First-principles data

| formula | space group | method | result |
|---|---|---|---|
| RbK2US4 | P2/m, #10 | DFT-HSE06 | theoretical energy gap 2.22 eV |
| ZrNiCuAl | F-43m, #216 | DFT-r2SCAN | ε_2^inter(3 eV) 14; ε_2^inter(5 eV) 12 |
| MgInAlS4 | Imma, #74 | DFT-r2SCAN | c-axis hole effective mass 0.73 m_0; m*_h,a 0.88 m_0; effective mass of holes in the b direction 1.7 m_0 |
| ScMgRh4 | F-43m, #216 | DFT-r2SCAN | free-carrier plasma energy without interband screening 4.66 eV; position of the lowest plasmon resonance 9.35 eV; −Re(ε)/Im(ε) at a wavelength of 633 nm 0.57; solar-weighted absorptance of an optically thick sample 30 %; visible transmittance T_vis at a film thickness of 10 nm 16 %; average interband ε₂ between 800 and 2500 nm 62 |
| La6Sb2Te3S | C2/m, #12 | r2SCAN+rVV10 | resistivity–mean free path product along the worst axis 58.0 ×10⁻¹⁶ Ω m² |
| Hf4AlSn | I422, #97 | DFT-r2SCAN | reflection dip wavelength λ_dip 560 nm; minimum reflectance of the dip 45 % |
| FeNiPt4 | Cmmm, #65 | DFT-r2SCAN | spectral reflectance R(λ) at 450 nm 67 %; spectral reflectance R(λ) at 550 nm 70 %; spectral reflectance R(λ) at 633 nm 70 %; spectral reflectance R(λ) at 650 nm 70 % |
| LaMg4Ag | Pmma, #51 | DFT-r2SCAN | elastic stiffness constant C11 61.8 GPa; elastic stiffness constant C12 41.8 GPa; elastic stiffness constant C13 31.0 GPa; elastic stiffness constant C22 57.4 GPa; elastic stiffness constant C23 35.3 GPa; elastic stiffness constant C33 74.6 GPa |